DFT results

Formula & System & Method & Remark & Energy difference ΔE from the initial state, evaluated at s = 0.06 Å [meV per 4-atom cell] & Energy difference ΔE from the initial state, evaluated at s = 0.13 Å [meV per 4-atom cell] & Energy difference ΔE from the initial state, evaluated at s = 0.2 Å [meV per 4-atom cell] & Energy difference ΔE from the initial state, evaluated at s = 0.28 Å [meV per 4-atom cell] & Energy difference ΔE from the initial state, evaluated at s = 0.36 Å [meV per 4-atom cell] \\
\hline
SnS-type SnTe monolayer & at +2% strain along the zigzag axis with the other axis held, uniform polarization reversal at fixed lattice, s is the path length over all atoms & r2SCAN+rVV10 & not checked against measurements & 1.4 & 3.8 & 5.1 & 3.9 & 2.3 \\